Compound, System, Functional, Remark, Initial-state contribution to the O 1s binding energy shift from the average over O atoms in the defect-free film [eV], Initial-state ΔBE(O 1s) vs. the same atom without the defect [eV]
a-InGaZnO4 at a low density of 4.75 g/cm³, "O atom (bonded to 1 In and 2 Ga; 2.97 Å from the defect) at an O vacancy holding one H (charge +1; as H on metal; the missing O was bonded to 1 In, 1 Ga and 2 Zn; nearest metals Zn at 1.7 Å, Zn at 1.9 Å, Ga at 2.2 Å, In at 2.5 Å and Zn at 3.1 Å)", DFT-r2SCAN, "not checked against measurements; a learned potential made the glass; without the cell's charged background, about 0.2 eV higher per unit of positive charge; with the core hole its sign may differ", 0.38, 0.00